Simulation summary

With r2SCAN, we obtain for a La-on-Ta substitution in B-Ta2O5 a distance between La and its nearest neighbor O in the -2 charge state of 2.20 Å and a distance of the La atom from the lattice site, charge -2 of 0.25 Å.

Calculations on a La-on-Si substitution in zircon-type HfSiO4 with r2SCAN yield a distance between La and its nearest neighbor O in the +3 charge state of 2.05 Å, a distance of the La atom from the lattice site, charge +3 of 1.21 Å, a distance between La and its nearest neighbor O in the +1 charge state of 2.12 Å, a distance of the La atom from the lattice site, charge +1 of 0.72 Å, a distance between La and its nearest neighbor O in the 0 charge state of 2.11 Å and a distance of the La atom from the lattice site, charge 0 of 0.69 Å.